| compound | system | method | remark | 0 K thermochemical threshold energy [eV] |
|---|---|---|---|---|
| electron-impact polar dissociation of MgCl gas to Cl⁻ + Mg⁺ | - | CCSD(T)//ωB97X-D3(BJ) | not checked against measurements | 7.30 |
| dissociation of an isolated ReO2F3 molecule into ReO2F2 and F⁻ upon capture of a free electron | - | B2GP-PLYP-D3(BJ)//ωB97X-D3(BJ) | not checked against measurements | 0.90 |
| ion-pair production in the gas phase (e + ZnH(OH) → ZnH⁺ + OH⁻ + e) | - | r2SCAN-D4//ωB97X-D3(BJ) | not checked against measurements | 10.73 |
| gas-phase ion-pair formation e⁻ + GeMe3(tBu) → GeMe3⁻ + tBu⁺ + e⁻ | - | r2SCAN-D4//ωB97X-D3(BJ) | not checked against measurements | 8.38 |
| the gas-phase dissociative ionization e⁻ + tBuSH → (CH3)2CSH + CH3⁺ + 2 e⁻ | parent molecule: tert-butanethiol | PBE0-D3(BJ)//ωB97X-D3(BJ) | not checked against measurements | 13.31 |
| the gas-phase dissociative electron attachment e⁻ + BiH2 → BiH + H⁻ | - | CCSD(T)//ωB97X-D3(BJ) | not checked against measurements | 1.36 |
| gas-phase ion-pair formation e⁻ + GaMe(Me-amd) → GaMe⁺ + Me-amd⁻ + e⁻ | Me-amd: N,N'-dimethylacetamidinato | ωB97M-V//ωB97X-D3(BJ) | not checked against measurements | 8.32 |
| the gas-phase dissociative ionization e⁻ + InOBr → InO + Br⁺ + 2 e⁻ | - | PBE0-D3(BJ)//ωB97X-D3(BJ) | not checked against measurements | 14.43 |
| gas-phase ion-pair formation e⁻ + Ru(CO)3(py) → Ru(CO)2(py)⁻ + CO⁺ + e⁻ | py: pyridine | B2GP-PLYP-D3(BJ)//ωB97X-D3(BJ) | not checked against measurements | 14.68 |
| gas-phase dissociative electron attachment e⁻ + HfCl(NMe2)3 → HfCl(NMe2)2 + NMe2⁻ | - | ωB97M-V//ωB97X-D3(BJ) | not checked against measurements | 3.76 |
| EI fragmentation TaF(OH) + e⁻ → [OH]⁺ + TaF + 2e⁻ (gas phase) | - | B2GP-PLYP-D3(BJ)//ωB97X-D3(BJ) | not checked against measurements; a ground state's spin is unsure; spin-contaminated | 18.50 |
| capture of a free electron by vapor-phase Mo(PF3)2 with dissociation to Mo(PF3)⁻ + PF3 | - | PBE0-D3(BJ)//ωB97X-D3(BJ) | not checked against measurements; a ground state's spin is unsure | 0.71 |
| gas-phase dissociative electron attachment e⁻ + SbHMe2 → SbHMe + CH3⁻ | - | ωB97M-V//ωB97X-D3(BJ) | not checked against measurements | 2.40 |
| the gas-phase dissociative electron attachment e⁻ + BH(OH2) → B(OH2) + H⁻ | - | CCSD(T)//ωB97X-D3(BJ) | not checked against measurements; a structure keeps a stray imaginary mode; the neutral has a lower form | 2.85 |
| the gas-phase dissociative electron attachment e⁻ + Sn(O)Me → SnMe⁻ + O | - | PBE0-D3(BJ)//ωB97X-D3(BJ) | not checked against measurements | 2.71 |
| dissociation of an isolated HfCl4(AsH3) molecule into HfCl3(AsH3) and Cl⁻ upon capture of a free electron | - | PBE0-D3(BJ)//ωB97X-D3(BJ) | not checked against measurements | 1.54 |